* CoIn₄ [Pm3̄m]: HSEsol density of states within about 0.2 eV of the Fermi level 0.313 states/eV per atom
* CsKLi₂ZrSe₄ [P2], -2% [100] uniaxial strain: DFT (PBEsol) (remark: without LO-TO splitting) highest zone-center phonon 426 cm-1
* chalcopyrite copper gallium ditelluride [I4̄2d], +3% [110] uniaxial strain: r2SCAN meta-GGA volume 28 Å³/atom
* ZnHgPb₂O₆ [R3]: MACE-MPA-0 (machine-learned potential) volume 14 Å³/atom
* MgZnCd2Te4 [Cm], +1.5% biaxial strain in the (010) plane: GW (G₀W₀@r²SCAN) computed smallest direct gap 2.074 eV
* hexagonal magnesium boronitride, (101̄0)-plane biaxial strain: +1.6%, cell clamped out of plane: HSEsol computed band gap 2.4 eV
* Ti2Ta3 [C2/m]: DFT (PBEsol) volume 17 Å³/atom
* VMoN [P4/nmm]: DFT (PBEsol) resistivity times mean free path, ρλ (along c) 12.70 10⁻¹⁶ Ω m²
* ordered Sr₀.₂₅Ca₀.₇₅O [Pm3̄m], +1% equibiaxial strain in (001): PET-OMat-S (machine-learned potential) energy relative to the unstrained cell 1.890 meV/atom, mean in-plane stress, positive in tension 1.965 GPa
* YZrPt₄Al₂ [P6̄m2]: PET-OMat-S (machine-learned potential) elastic constant C44 50.15 GPa, Poisson's ratio (Hill average) 0.335, longitudinal speed of sound in a polycrystal 4.326 km/s, transverse speed of sound in a polycrystal 2.155 km/s, elastic Debye temperature 273.7 K
* HfSeTe [P3m1], +3% biaxial strain in the (0001) plane, other dimensions held: rVV10 lowest optical phonon at the zone centre (negative if imaginary) 72.73 cm⁻¹
* Cd3BeS3Te [P3m1]: DFT (PBEsol) lowest optical phonon at the zone centre (negative if imaginary) 20.31 cm⁻¹